First-principles data

Crystal  Space group  System  experimental value  Method  Remark  Result
Al2CTe(11-20) slab  R3m  slab thickness = 3.6 Å  -  PET-OMat-S (machine-learned potential)  -  surface energy σ 0.4 J/m2
InAl2PAs2  Cm  -  -  SevenNet-0+D3(BJ) (machine-learned potential)  -  volume 23 Å3/atom
TiNbGeSi3(100) slab  C2  slab thickness = 6.3 Å  -  PBE  -  electron work function 4.4 eV
GaBAs2(11-20) slab  R3m  slab thickness = 11.2 Å  -  PBE  -  average nearest-neighbor distance 2.173 Å; film thickness (nucleus to nucleus) 10.41 Å; smallest interatomic separation 2.058 Å
2H-WTe2  P63/mmc  -  WTe2 (Pmn21): formation enthalpy -38 kJ/mol (single crystal, 298.15 K, fluorine combustion calorimetry)  SCAN  doubtful: it includes the strain energy of another functional's geometry  E_f 0.0 eV atom⁻¹
GaP (gallium phosphide)  -  Ga_{P} (q = 0) center, 32 atoms/cell  -  PBEsol+D3(BJ)  doubtful: the moment doesn't fit the electron count, so bands are partly filled on this k-mesh  net spin magnetisation per cell 0.888 Bohr magnetons; maximum local spin moment 0.107 Bohr magnetons
Mg3ZnSi4O12  C2  -  -  PBEsol  -  electron effective mass m* 0.49 m0
CuPt-ordered GaAs0.5Sb0.5(11-20) slab  -  slab thickness = 8.5 Å  -  optB88-vdW  -  E_vac − E_VBM 4.8 eV
CoCuAl2  Cmme  -  -  EAM (force field)  doubtful: it relaxed to a cell whose proportions differ from the given one's by over 8%; without LO-TO splitting  top zone-centre optical mode 328 1/cm
Cr3TaCN3  P3m1  -  -  MACE-MPA-0 (machine-learned potential)  -  volume 9 Å3/atom
wurtzite ZnS  P63mc  (11-20) surface, 7.7 Å film  ZnS (zincblende, F-43m): electron affinity 3.9 eV  PBEsol  -  E_vac − E_CBM 3.2 eV
ordered Ge0.25Si0.75(11-20) slab  R3m  hydrogen-terminated film, 7.8 Å thick  -  PBEsol  -  centre-to-centre vertical distance between the film's highest and lowest atoms other than hydrogen 5.860 Å; shortest distance between non-H atoms 2.342 Å
FePtNi2  Pmmm  -  -  EAM (force field)  -  bulk modulus 188 GPa
aragonite-type strontium carbonate(010) slab  -  slab thickness = 10.3 Å  -  LDA  -  E_vac − E_CBM 2.6 eV
MoN  P63/mmc  neutral O interstitial, 32-atom cell, N-rich  -  PBEsol  -  formation enthalpy 3.1 eV
Co2NiSn2S2  C2/m  -  -  SevenNet-l3i5 (machine-learned potential)  -  G_Hill 29.21 GPa; modulus of elasticity (Hill average) 78.12 GPa; Γ-point frequency of the computational cell's topmost phonon branch 356.4 1/cm; mixing enthalpy with respect to R-3m Ni3Sn2S2 and R-3m Co3Sn2S2 7.687 meV atom⁻¹; νH 0.338; longitudinal sound velocity vl (polycrystalline) 4.104 km/s